Si(nPr)(OMe)3 adsorbed on amorphous SiO2 with 4.1 F per nm², molecularly adsorbed at 0.69 per nm² by r²SCAN+rVV10 (remark: one small patch, and a learned potential made the glass; the surface is metastable, as it has a lower form) -> distortion energy of the surface on adsorption 0.08 eV, ΔE_def of the adsorbate 0.06 eV, interaction energy of adsorbate and substrate frozen in their adsorbed geometries -0.98 eV, nonlocal dispersion contribution to the adsorption energy -0.65 eV
InMe2Cl adsorbed on hydroxylated α-Al2O3(0001), with 15.3 bridging OH per nm², coverage 0.73 per nm², intact by r²SCAN+rVV10 -> distortion energy of the surface on adsorption 0.59 eV, ΔE_def of the adsorbate 0.63 eV, interaction energy of adsorbate and substrate frozen in their adsorbed geometries -2.92 eV, nonlocal dispersion contribution to the adsorption energy -0.44 eV